Simulation summary

## CO2 (Cmce), at 1 GPa
r²SCAN+rVV10 results
maximum first-shell C–neighbour separation r$_{max}$: 1.160 Å

## Ru2Ir4CoCu (C222)
TM results
total magnetic moment per atom: 0.2 μB per atom

## NaAuO$_{2}$ (sodium aurate) (C2/m)
PBEsol results
E$_{form}$: -0.8 eV/atom

## CaIn$_{2}$O$_{4}$ (calcium indate) (Fd$\bar{3}$m)
LDA results
volume per atom: 14 Å³/atom